Calculated properties

Within HSE06, a (0001) slab of Au₂Ag₃ intermetallic (roughly 12 Å in thickness, a {111} face of the cubic parent, outermost silver substituted with copper) is found to have a theoretical band gap of 0.00 eV.